Relaxed structures from a DFT study of N on P's site next to S on P's site in GaP (F-43m)

They can include metastable forms, forms that only their symmetry keeps from distorting, and reference structures, such as a clean host or a free molecule. Many lattices were held, and may come from another functional. Learned potentials proposed many of the starting structures, and made any amorphous part.

A supercell with the defect (108 Ga, 1 N, 106 P and 1 S atoms, charge +1), relaxed in r2SCAN:
216
Lattice="0 0 16.3558 0 16.3559 0 -16.3559 0 0" pbc="T T T"
Ga -10.9 -0.001 0.001
Ga -13.64 2.716 0.002
Ga -8.176 2.723 0.002
Ga -2.731 2.724 0.003
Ga -10.895 5.461 0.003
Ga -5.45 5.454 0.001
Ga -0.005 5.456 0.002
Ga -13.633 8.181 0.001
Ga -8.14 8.216 0
Ga -10.9 10.908 0.002
Ga -13.632 13.631 0.002
Ga -0.038 16.313 0.003
Ga -5.297 11.071 0.155
Ga -2.907 13.448 0.16
P -15.02 1.337 1.361
P -9.516 1.338 1.366
P -4.091 1.354 1.361
P -12.269 4.089 1.363
P -6.813 4.089 1.363
P -1.366 4.089 1.362
P -15.019 6.842 1.366
P -9.518 6.838 1.359
P -4.089 6.824 1.362
P -12.265 9.542 1.361
P -6.756 9.605 1.361
P -1.418 9.612 1.359
P -15.003 12.253 1.365
P -9.533 12.267 1.361
N -4.09 12.262 1.362
P -6.751 14.928 1.358
P -1.443 14.92 1.367
P -12.267 14.99 1.363
Ga -2.969 11.016 2.483
Ga -5.291 13.448 2.544
Ga -2.724 0.001 2.728
Ga -10.894 2.715 2.721
Ga -5.449 2.724 2.721
Ga -0.003 2.725 2.722
Ga -13.641 5.462 2.723
Ga -8.174 5.456 2.722
Ga -2.733 5.451 2.719
Ga -10.899 8.18 2.723
Ga -5.459 8.188 2.719
Ga -0.047 8.21 2.724
Ga -13.616 10.91 2.722
Ga -8.173 10.9 2.726
Ga -10.897 13.628 2.719
Ga -16.323 13.675 2.684
Ga -8.136 16.313 2.721
Ga -13.633 16.354 2.719
P -4.093 9.612 4.033
P -6.758 12.266 4.021
S -1.419 12.265 4.032
P -4.084 14.92 4.009
P -6.803 1.349 4.079
P -12.269 1.357 4.085
P -1.366 1.364 4.086
P -14.997 4.09 4.084
P -9.536 4.087 4.084
P -4.09 4.089 4.085
P -12.27 6.82 4.084
P -6.811 6.822 4.086
P -1.372 6.82 4.08
P -9.537 9.541 4.086
P -15.002 9.551 4.069
P -12.259 12.267 4.087
P -14.998 14.988 4.101
P -9.531 14.987 4.08
Ga -13.629 2.728 5.449
Ga -8.171 2.72 5.447
Ga -2.73 2.725 5.449
Ga -10.904 5.451 5.45
Ga -5.45 5.456 5.447
Ga -0.003 5.453 5.449
Ga -2.728 8.21 5.405
Ga -5.473 10.905 5.44
Ga -13.615 13.629 5.448
Ga -8.14 13.628 5.41
Ga -5.449 16.313 5.413
Ga -10.896 16.354 5.446
Ga -0.001 0.015 5.451
Ga -13.631 8.18 5.453
Ga -8.179 8.177 5.45
Ga -16.329 10.865 5.479
Ga -10.895 10.904 5.45
Ga -2.767 13.674 5.484
P -4.091 1.337 6.788
P -14.992 1.365 6.816
P -9.537 1.361 6.812
P -12.267 4.089 6.813
P -6.809 4.089 6.809
P -1.368 4.09 6.811
P -14.996 6.817 6.812
P -9.54 6.814 6.814
P -4.086 6.842 6.788
P -12.266 9.545 6.811
P -6.815 9.541 6.811
P -1.383 9.551 6.805
P -15.005 12.282 6.803
P -9.515 12.271 6.791
P -4.087 12.253 6.804
P -12.262 14.993 6.813
P -6.808 14.984 6.803
P -1.351 14.988 6.809
Ga -13.628 -0.001 8.179
Ga -10.902 2.726 8.177
Ga -5.45 2.716 8.167
Ga -0.003 2.728 8.179
Ga -13.629 5.451 8.178
Ga -8.175 5.451 8.178
Ga -2.729 5.462 8.167
Ga -10.902 8.178 8.179
Ga -5.451 8.181 8.174
Ga 0.001 8.179 8.176
Ga -13.629 10.9 8.178
Ga -8.176 10.906 8.175
Ga -2.73 10.91 8.192
Ga -10.891 13.627 8.169
Ga -5.45 13.631 8.176
Ga -0.004 13.629 8.193
Ga -8.173 16.353 8.173
Ga -2.733 16.354 8.175
P -12.267 1.362 9.541
P -6.811 1.36 9.539
P -1.366 1.357 9.539
P -14.995 4.089 9.541
P -9.539 4.089 9.54
P -4.089 4.089 9.539
P -12.267 6.816 9.541
P -6.811 6.818 9.54
P -1.368 6.82 9.538
P -14.996 9.545 9.542
P -9.537 9.545 9.541
P -4.091 9.541 9.542
P -12.265 12.269 9.543
P -6.81 12.266 9.537
P -1.365 12.267 9.549
P -14.994 14.993 9.546
P -9.537 14.99 9.539
P -4.088 14.99 9.54
Ga -5.451 -0.001 10.907
Ga -13.63 2.726 10.906
Ga -8.176 2.727 10.903
Ga -2.73 2.715 10.913
Ga -10.902 5.452 10.905
Ga -5.449 5.461 10.913
Ga -0.002 5.451 10.903
Ga -13.628 8.178 10.905
Ga -8.174 8.181 10.908
Ga -2.729 8.18 10.909
Ga -10.892 10.906 10.915
Ga -5.45 10.908 10.907
Ga -0.001 10.904 10.913
Ga -13.639 13.627 10.917
Ga -8.174 13.628 10.906
Ga -2.733 13.628 10.911
Ga -10.904 16.354 10.904
Ga -0.005 16.354 10.912
P -4.085 1.338 12.291
P -14.996 1.362 12.27
P -9.541 1.363 12.266
P -12.267 4.089 12.268
P -6.811 4.089 12.269
P -1.368 4.087 12.271
P -14.994 6.814 12.267
P -9.539 6.817 12.269
P -4.093 6.838 12.29
P -12.267 9.545 12.27
P -6.809 9.548 12.275
P -1.365 9.541 12.27
P -15.017 12.271 12.292
P -9.517 12.264 12.291
P -4.091 12.267 12.274
P -12.268 14.99 12.271
P -6.814 14.992 12.269
P -1.372 14.987 12.276
Ga -8.179 0.001 13.629
Ga -10.904 2.727 13.632
Ga -5.45 2.723 13.632
Ga -0.005 2.72 13.637
Ga -13.63 5.451 13.633
Ga -8.175 5.455 13.633
Ga -2.73 5.456 13.633
Ga -10.9 8.181 13.634
Ga -0.001 8.177 13.628
Ga -13.633 10.906 13.632
Ga -2.726 10.9 13.634
Ga -10.901 13.628 13.633
Ga -5.456 13.634 13.636
Ga -13.634 16.353 13.634
Ga -5.452 8.216 13.667
Ga -8.139 10.905 13.668
Ga -0.042 13.628 13.667
Ga -2.731 16.314 13.672
P -1.373 1.349 15.004
P -12.269 1.36 14.997
P -6.814 1.359 14.994
P -14.998 4.089 14.998
P -9.538 4.089 14.996
P -4.089 4.089 14.995
P -12.267 6.818 14.997
P -6.809 6.824 14.999
P -1.365 6.822 14.997
P -14.996 9.541 14.993
P -9.533 9.548 14.999
P -12.27 12.266 14.998
P -1.431 12.266 15.05
P -15.005 14.984 15
P -9.539 14.992 14.994
P -4.09 9.605 15.052
P -6.757 12.273 15.051
P -4.093 14.928 15.056
Ga -2.732 8.188 16.348
Ga -0.012 10.905 16.334
Ga -8.171 13.634 16.351
Ga -5.457 16.346 16.351
